We ran MACE-MPA-0 (machine-learned potential) on cubic MgIr2Al in Fm-3m, no. 225 and found that its lowest optical phonon at the zone centre (negative if imaginary) is 149.0 cm⁻¹.
When orthorhombic Mn3Fe5 in Cmm2, no. 35 is calculated with PET-OMat-S (machine-learned potential), the shear modulus (Hill average) is 73.17 GPa, the Young's modulus (Hill average) is 190.2 GPa, the Poisson's ratio (Hill average) is 0.300, the longitudinal speed of sound in a polycrystal is 5.591 km/s, the transverse speed of sound in a polycrystal is 2.990 km/s and the elastic Debye temperature is 443.6 K.
We ran WC on tetragonal Mn6GaSnC2 in P4/mmm, no. 123 (remark: doubtful: it includes the strain energy of another functional's geometry) and found that its energy of formation is -0.11 eV/atom.
When Ba2RuTaO6 in P4/mmm (+1.2% biaxial strain in the (001) plane) is calculated with PBEsol, the strain normal to the (001) plane is -0.574 %.
We ran PBEsol on tetragonal Na in I4/mmm, no. 139 and found that its elastic constant C13 is 7.39 GPa, its elastic constant C33 is 8.96 GPa, its elastic constant C44 is 6.32 GPa and its Poisson's ratio (Hill average) is 0.341. In experiments on Na (bcc, Im-3m), the Poisson's ratio is 0.342.
When Sc3RuIr2P3 in Amm2 (-2% biaxial strain in the (010) plane) is calculated with LDA, the density of states within about 0.2 eV of the Fermi level is 0.519 states/eV per atom, the energy relative to the unstrained cell is 14.75 meV/atom and the mean in-plane stress, positive in tension is -8.337 GPa.
We ran PBEsol on monoclinic Sn3GeSi2N8 in Pm, no. 6 and found that its volume is 13.5 Å³/atom.
When SnGe3SeSTe2 in Pm is calculated with PBE, the volume is 26.9 Å³/atom.
When monoclinic Pb2SeTe in Pm, no. 6 ((010) biaxial strain, ε = +3%) is calculated with r2SCAN, the volume is 33.6 Å³/atom.
When Cd5S2SeTe2 in R3m is calculated with r²SCAN+D3(BJ), the mean electron mass is 0.10 m_e.
When tetragonal NaSr2SiI in P4mm, no. 99 (+4.5% shear, axes [100] and [001]) is calculated with vdW-DF-C09 (remark: without LO-TO splitting), the top optical phonon is 324 cm-1.
When half-Heusler ScNiSb in F-43m, no. 216 is calculated with PBE, the volume is 19.0 Å³/atom.
When monoclinic CoMn3Te4 in C2/m, no. 12 is calculated with optB88-vdW, the density of states at the Fermi level is 0.624 states/eV per atom, the spin polarisation near the Fermi level is 45.38 % and the largest spin moment on one atom is 3.838 μB.
We ran PET-OMAD-S (machine-learned potential) on hexagonal Li6CuZn in P-6m2, no. 187 (remark: without LO-TO splitting) and found that its top optical phonon is 431 cm-1.
We ran EAM (force field) on rhombohedral AlAg in R-3m, no. 166 (remark: doubtful: it relaxed to a cell whose proportions differ from the given one's by over 8%) and found that its volume is 16.6 Å³/atom.
We ran r2SCAN on monoclinic MgZn4O5 in C2/m, no. 12 (ε_[001] = +1.5%, uniaxial) and found that its longest distance from O to its first shell of neighbours is 2.150 Å and its mean transverse strain is -0.383 %.